Calculated properties

Q: What does rev-vdW-DF2 give for SiH4 on I-precovered Mo(321) (6.3 I/nm²) (1.11 nm² surface supercell) (remark: an adsorbed state may be short-lived; it may split as it lands)?
A: The shortest bond from adsorbate Si to surface Mo is 2.48 Å, the shortest bond from adsorbate H to surface Mo is 1.88 Å and the longest Si-H bond length within the adsorbate is 1.88 Å.